Calculations on an additional S atom in a-Ta4N5 (mean across simulation cells, at the energetically most favorable site) with r²SCAN (remark: a most stable site has a host atom moved to another place, and a lower one may have been missed; a learned potential made the glass) yield a d_min(S–host) of 2.42 Å and a S coordination number of 5.3.